{"formula": "WS₃", "sg": "P4/ncc, #130", "case": "neutral sulfur-on-tungsten antisite, 32-atom cell, W-rich", "xc": "r2SCAN", "remark": "doubtful: it includes the strain energy of another functional's geometry", "E_form [eV]": 4.34}
{"formula": "Ga₃AlN₄(112̄0) surface", "sg": "P3m1, #156", "case": "7.9 Å film", "xc": "PBE0@PBE", "ionization potential [eV]": 7.01}
{"formula": "BiTaN₂S", "sg": "P6̄m2, #187", "xc": "LAK", "N(E) within ~0.4 eV of E_F [states/eV per atom]": 0.109}
{"formula": "WCr₂P₃(112̄0) surface", "sg": "P6̄m2, #187", "case": "6.2 Å film", "xc": "r2SCAN", "remark": "doubtful", "work function Φ [eV]": 4.68}
{"formula": "Sn₄S₂TeSe", "case": "2D slab", "xc": "LDA", "remark": "doubtful", "E_vac − E_CBM [eV]": 3.90}
{"formula": "CsKCd2Cl6", "sg": "Fm-3m", "xc": "PBE", "computed band gap [eV]": 1.86}
{"formula": "Zr₃GeO₈", "sg": "Cmmm, #65", "case": "indium-on-zirconium substitution (site 1 of 2), 1 in 12", "xc": "PBEsol", "substitution energy E_sub [eV]": 6.89}
{"formula": "MgZnSiGeO₆", "sg": "R3, #146", "xc": "PBEsol", "mixing energy relative to MgZnGe₂O₆ and MgZnSi₂O₆ in the R3 structure [meV atom⁻¹]": 5.119}